We ran r²SCAN on La3Pt7B2 (space group R-3m, #166) and found that its shear modulus is 63.8 GPa, its Young's modulus is 170 GPa, its Poisson ratio is 0.33, its density ρ is 14.3 g/cm³, its bulk modulus is 167 GPa and its Ranganathan–Ostoja-Starzewski anisotropy index is 0.19.
When VWMo (space group C2/m, #12) is calculated with r²SCAN, the nearest-neighbour bond length d(V–Mo) is 2.66 Å and the first-neighbor distance r(W–W) is 2.66 Å.